* tetragonal SnSi5 (I-4m2, no. 119): PBEsol bulk modulus K 81 GPa